Simulation summary

Calculations on Ra6Hf5TiO18 (radium hafnium titanium oxide) (space group #12) with r2SCAN meta-GGA yield a bulk modulus K of 168 GPa.

Calculations on Sc8Bi7Se (scandium bismuth selenide) (space group #225) with r2SCAN meta-GGA yield a bulk modulus K of 65 GPa.

With r2SCAN meta-GGA, we obtain for Ga3 In2 N1 O6 (space group #156) a bulk modulus K of 195 GPa.

With r2SCAN meta-GGA, we obtain for FeCo2Be intermetallic (space group #225) a bulk modulus K of 196 GPa.

Calculations on Ba2 Ga1 Li1 P2 S1 (space group #119) with r2SCAN meta-GGA yield a bulk modulus K of 53 GPa.

With r2SCAN meta-GGA, we obtain for Ni5O4S (space group P63/mmc) a bulk modulus K of 186 GPa.

With r2SCAN+rVV10, we obtain for Ag2 Cl6 Te1 (space group #162) a bulk modulus K of 46 GPa.

Calculations on Al2 Hg1 Sb4 Si1 (space group #82) with r2SCAN meta-GGA yield a bulk modulus K of 54 GPa.